At the LAK on r²SCAN geometries level, an O atom (bonded to 3 Ga and 1 Zn; 3.28 Å from the defect) at an O vacancy holding one H (charge +1; as H on metal; the missing O was bonded to 2 In and 1 Zn; nearest metals In at 2.1 Å, In at 2.1 Å, Zn at 2.3 Å, Ga at 2.9 Å and Zn at 3.1 Å) in amorphous InGaZnO4 (remark: such values missed their lab check; a learned potential made the glass; the structure isn't a minimum in HSE06) shows a quadrupole coupling C_Q of ¹⁷O of 3.94 MHz.